We ran r2SCAN on Au impurity in W2C (ditungsten carbide) (space group P-31m, #162) (chemical-potential range limited by precipitation of the pure elements or by vacancies forming spontaneously, without other compounds as competing phases) (remark: this method missed its lab check) and found that its W-rich equilibrium activation enthalpy of diffusion via V_W, with its most stable site as the zero of energy is 4.10 eV and its activation energy for W-vacancy-mediated diffusion at equilibrium under C-rich conditions, referenced to the most stable site is 4.06 eV.

When Ga impurity in WC (tungsten carbide) (space group P-6m2, #187) (chemical-potential range limited by precipitation of the pure elements or by vacancies forming spontaneously, without other compounds as competing phases) is calculated with PBEsol on r2SCAN geometries (remark: the same calculation in r2SCAN missed its lab check), the W-rich equilibrium activation enthalpy of diffusion via V_W, with its most stable site as the zero of energy is 9.50 eV, the activation energy for C-vacancy-mediated diffusion at equilibrium under W-rich conditions, referenced to the most stable site is 5.47 eV, the activation energy for W-vacancy-mediated diffusion at equilibrium under C-rich conditions, referenced to the most stable site is 9.00 eV and the C-rich equilibrium activation enthalpy of diffusion via V_C, with its most stable site as the zero of energy is 6.94 eV.

When Ir impurity in WSi2 (tungsten disilicide) (space group I4/mmm, #139) (chemical-potential range limited by precipitation of the pure elements or by vacancies forming spontaneously, without other compounds as competing phases) is calculated with r2SCAN (remark: this method missed its lab check; may not be converged with the cell's size; this route is in doubt), the W-rich equilibrium activation enthalpy of diffusion via V_W, with its most stable site as the zero of energy is 9.73 eV, the activation energy for Si-vacancy-mediated diffusion at equilibrium under W-rich conditions, referenced to the most stable site is 2.98 eV, the activation energy for W-vacancy-mediated diffusion at equilibrium under Si-rich conditions, referenced to the most stable site is 8.80 eV and the Si-rich equilibrium activation enthalpy of diffusion via V_Si, with its most stable site as the zero of energy is 4.85 eV.